When Mn_{i} diffusion in hafnium(IV) carbide (space group Fm-3m, cubic) is calculated with RPBE on r²SCAN geometries, the magnetic moment of Mn at the transition state is 1.09 μB.

We ran DFT (r2SCAN) on the Mn-O pair (Mn on Al's site and interstitial O) in RuAl (space group Pm-3m) (CsCl type structure, 108-site supercell, 3.38 Å apart, sharing no host neighbours, O beside 2 Al and 2 Ru) and found that its Mn site moment, m(Mn) is 3.13 μB and its O site moment, m(O) is 0.00 μB.

When a manganese substitutional on vanadium (Mn_{V}) in vanadium aluminium carbide (space group P63/mmc, hexagonal) is calculated with RPBE on r²SCAN geometries, the Mn site moment, m(Mn) is 2.00 μB.

When a foreign Mn atom on the (111) crystal face of iridium (space group Fm-3m, cubic) (Mn adatom in a terrace hcp hollow of the unreconstructed stepped (332) surface, 12.5 Å terraces separated by close-packed B steps with triangular microfacets, one adatom per 8.1 Å of step) is calculated with DFT-PBEsol, the Mn site moment, m(Mn) is 3.8 μB.